Calculated properties

1. CdTiH$_{3}$F$_{3}$ (space group Pmmm), +2.4% uniaxial deformation along [010], cell otherwise fixed: DFT-PBEsol density of states within about 0.2 eV of the Fermi level 0.137 states/eV per atom, spin polarisation near the Fermi level 66.08 %, largest spin moment on one atom 0.320 μB, energy relative to the unstrained cell 4.534 meV/atom, uniaxial stress, positive in tension 4.501 GPa
2. Sn$_{2}$Si$_{2}$CGe$_{3}$ (space group R3m), pressurized to 1 GPa: DFT-PBEsol density of states within about 0.2 eV of the Fermi level 0.249 states/eV per atom
3. HgGa$_{3}$ (space group P6$_{3}$/mmc): DFT-PBEsol (remark: doubtful) density of states within about 0.2 eV of the Fermi level 0.349 states/eV per atom
4. MnCoFe2 (space group C2/m), +3.38% shear strain between [100] and [010]: DFT-PBEsol (remark: doubtful) density of states within about 0.2 eV of the Fermi level 1.577 states/eV per atom, mean Fermi velocity 2.473 10⁵ m/s, spin polarisation near the Fermi level 1.10 %, largest spin moment on one atom 1.243 μB, energy relative to the unstrained cell 3.947 meV/atom, shear stress 3.582 GPa
5. W$_{3}$Al (space group Pm-3n): DFT-PBE density of states within about 0.2 eV of the Fermi level 0.408 states/eV per atom
6. Zr4C3N (space group R-3m): r²SCAN+rVV10 density of states within about 0.2 eV of the Fermi level 0.154 states/eV per atom
7. SiWO$_{5}$ (space group Amm2): DFT (LDA) density of states within about 0.2 eV of the Fermi level 0.148 states/eV per atom
8. MoOS (space group P4/nmm): PBE+D3(BJ) density of states within about 0.2 eV of the Fermi level 0.572 states/eV per atom, shear modulus (Hill average) 25.92 GPa, Young's modulus (Hill average) 70.66 GPa, elastic constant C11 234.4 GPa, elastic constant C12 157.5 GPa, elastic constant C13 26.76 GPa
9. TiMo (space group Cmmm): DFT-r2SCAN density of states within about 0.2 eV of the Fermi level 1.023 states/eV per atom
10. YZrS2 (space group R-3m), at 12 GPa: DFT-r2SCAN density of states within about 0.2 eV of the Fermi level 0.404 states/eV per atom, mean Fermi velocity 8.272 10⁵ m/s
11. Ti$_{3}$VSi$_{2}$Ge$_{2}$ (space group Pmmm): DFT-PBEsol (remark: doubtful: the average over energy may be far from the value at the Fermi level itself, and can even change the other way) density of states within about 0.2 eV of the Fermi level 0.675 states/eV per atom
12. HfMoNi (space group Imma), -1.5% (001) biaxial strain, out-of-plane dimension fixed: DFT-PBEsol density of states within about 0.2 eV of the Fermi level 1.012 states/eV per atom, energy relative to the unstrained cell 10.32 meV/atom, mean in-plane stress, positive in tension -7.329 GPa
13. FeCoNi (space group P3m1), -1.5% [0001] uniaxial strain: DFT-r2SCAN density of states within about 0.2 eV of the Fermi level 0.999 states/eV per atom, mean Fermi velocity 2.832 10⁵ m/s, spin polarisation near the Fermi level -73.97 %, largest spin moment on one atom 2.753 μB
14. PdNi$_{4}$ (space group R-3m), ferromagnetically ordered: PW91 density of states within about 0.2 eV of the Fermi level 1.593 states/eV per atom, spin polarisation near the Fermi level -76.47 %, largest spin moment on one atom 0.706 μB
15. GaPb$_{3}$ (space group P6$_{3}$/mmc), biaxially strained by +1% in the (0001) plane: SCAN density of states within about 0.2 eV of the Fermi level 0.542 states/eV per atom, mean in-plane stress, positive in tension 0.918 GPa
16. WMo$_{2}$Pt$_{6}$ (space group C2/m), -2.4% [001] uniaxial strain: DFT-PBEsol density of states within about 0.2 eV of the Fermi level 0.553 states/eV per atom, energy relative to the unstrained cell 14.18 meV/atom, uniaxial stress, positive in tension -12.62 GPa
17. InSe (space group P6$_{3}$/mmc), starting from the wurtzite structure: PBE+D3 density of states within about 0.2 eV of the Fermi level 0.516 states/eV per atom, mean Fermi velocity 5.963 10⁵ m/s, elastic constant C11 35.14 GPa, elastic constant C12 50.50 GPa, elastic constant C13 23.11 GPa, elastic constant C33 96.02 GPa
18. Pd$_{2}$Ge (space group P6$_{3}$/mmc): LAK density of states within about 0.2 eV of the Fermi level 0.435 states/eV per atom
19. NiSnSb$_{2}$ (space group R3m): DFT-PBEsol density of states within about 0.2 eV of the Fermi level 0.658 states/eV per atom, mean Fermi velocity 5.460 10⁵ m/s
20. V$_{2}$AlC MAX phase (space group P6$_{3}$/mmc), biaxially strained by -1% in the (0001) plane: DFT-r2SCAN density of states within about 0.2 eV of the Fermi level 0.521 states/eV per atom, energy relative to the unstrained cell 2.796 meV/atom, mean in-plane stress, positive in tension -3.899 GPa
21. rutile IrO$_{2}$, +2% [001] uniaxial strain: DFT-PBE density of states within about 0.2 eV of the Fermi level 0.522 states/eV per atom, uniaxial stress, positive in tension 9.775 GPa
22. AlSb (space group R-3m): DFT-PBE density of states within about 0.2 eV of the Fermi level 0.537 states/eV per atom, mean Fermi velocity 13.13 10⁵ m/s
23. TiNbN$_{2}$ (space group P-6m2): DFT-PBE density of states within about 0.2 eV of the Fermi level 0.453 states/eV per atom, mean Fermi velocity 3.746 10⁵ m/s
24. CoNiSi$_{4}$ (space group R-3m), -0.75% [0001] uniaxial strain: DFT-PBEsol density of states within about 0.2 eV of the Fermi level 0.177 states/eV per atom, energy relative to the unstrained cell 0.709 meV/atom, uniaxial stress, positive in tension -2.204 GPa
25. AuSbS$_{2}$ (space group P4mm), -1.2% [110] uniaxial strain: DFT (LDA) density of states within about 0.2 eV of the Fermi level 0.231 states/eV per atom, mean Fermi velocity 10.45 10⁵ m/s
26. WC-type NbN, +1% [0001] uniaxial strain: TPSS density of states within about 0.2 eV of the Fermi level 0.099 states/eV per atom
27. Ga2CO (space group P3m1), at 2.5 GPa: DFT-PBE density of states within about 0.2 eV of the Fermi level 0.128 states/eV per atom
28. W$_{4}$HfCN$_{4}$ (space group R3m), cell parameters taken from Ti$_{4}$HfCN$_{4}$: DFT-PBEsol density of states within about 0.2 eV of the Fermi level 0.493 states/eV per atom
29. NbWS$_{2}$Se$_{2}$, 2D sheet, strained -0.8% along both in-plane axes: GFN1-xTB (tight binding) density of states within about 0.2 eV of the Fermi level 0.726 states/eV per atom, energy relative to the unstrained cell 0.915 meV/atom, mean in-plane stress, positive in tension -0.768 N/m
30. NbTi2Si2Ge (space group P2/m), +1.5% biaxial strain in the (001) plane: DFT-PBEsol density of states within about 0.2 eV of the Fermi level 0.579 states/eV per atom, energy relative to the unstrained cell 4.376 meV/atom, mean in-plane stress, positive in tension 3.254 GPa
31. NbPtSe$_{4}$ (space group P2/m), pressurized to 1 GPa: optB88-vdW density of states within about 0.2 eV of the Fermi level 0.619 states/eV per atom
32. W$_{2}$RuAl$_{5}$ (space group P4/mmm), [100], [001] shear strain component = +1.12%: DFT-PBEsol density of states within about 0.2 eV of the Fermi level 0.558 states/eV per atom, shear stress 1.115 GPa